Simulation summary

crystal & space group & functional & volume [Å³ per atom] \\
\hline
IrBaSbO$_{6}$ & P312 & HSE06 & 15.5 \\